Computed values

* Y2HfO5 (Cmcm): DFT-r2SCAN net spin moment 0.00 Bohr magnetons per atom
* Sn2Ba3S7 (No. 14): r²SCAN+rVV10 net spin moment 0.00 Bohr magnetons per atom
* NiTmB4 (No. 55), (211) slab: RPBE DFT-RPBE adsorption energy Ead of molecularly adsorbed H2S -0.43 eV
* B2 MgY (No. 221): r²SCAN+rVV10 density 3.42 g/cm³, E_coh 3.19 eV atom⁻¹, total DOS at the Fermi energy 1.199 per eV per atom
* rock-salt ZrN (No. 225), (100) slab: DFT-r2SCAN (remark: on (100), N next to Zr, H to N and Zr) Ea(NH3* dissociation, r2SCAN) 0.88 eV, r2SCAN E_act for surface dissociation of NH3 (gas-phase initial state) 0.03 eV, ETS for NH3 dissociation in r2SCAN 0.028 eV
* GaFeLa2O6 (No. 14): r²SCAN+U largest atom-resolved magnetic moment 3.93 Bohr magnetons, spontaneous magnetization 0.00 T, energy of the lowest non-ferromagnetic order relative to the ferromagnetic state -175 meV per magnetic atom
* Cr2La3N6 (No. 139): DFT-PBEsol computed bandgap energy 0.00 eV
* Mn2Pd6Cu (Immm): DFT-r2SCAN E_form -0.31 eV atom⁻¹
* LiGeSbSe3 (No. 14): r²SCAN+rVV10 bulk elastic modulus 27 GPa
* c-Zr3N4, Ni at an interstitial site (Ni_i): DFT-r2SCAN single-atom nickel binding energy in the host -3.97 eV, change in cell volume induced by one extra nickel atom 22.6 Å³, ΔM_tot of the cell on adding one Ni atom 0.00 Bohr magnetons
* Sr2HfS4 (Pbca), no spin: r²SCAN+rVV10 density 4.46 g/cm³, E_coh 5.43 eV atom⁻¹
* ZrBaTe3 (No. 62): r²SCAN+rVV10 density 6.06 g/cm³, decomposition energy (negative if stable) -2 meV per atom, E_coh 4.63 eV atom⁻¹
* BeCu2GeTe4 (No. 82): DFT-HSE06 computed Eg (direct) 1.03 eV
* Ga20InAg3S32 (No. 121): DFT-HSE06 computed bandgap energy 1.33 eV
* Bi3PbIn4 (No. 140), (213) slab: RPBE (remark: relaxed again to a volume 10% larger than its try's) RPBE ΔE_ads(*H) 0.66 eV, RPBE adsorption energy of OH 0.12 eV, energy of adsorption of H minus that of OH using the Hammer–Hansen–Nørskov revised PBE (RPBE) functional 0.54 eV
* GaCd2CuSe4 (No. 121): a search for surface states (r²SCAN) (remark: may differ on a face or cut of like energy) computed extent of unoccupied surface states into the band gap 0.00 eV, computed extent of occupied surface states into the band gap 0.00 eV, computed part of the energy gap Eg taken up by surface states 0.00 eV